{"formula": "Bi2SrO6", "sg": "P-31m", "case": "Li at the Sr position (Li_Sr), in equilibrium with the phases into which the crystal would decompose", "xc": "r2SCAN with HSE06 band edges", "formation energy (E_F = E_g/2) [eV]": 2.69}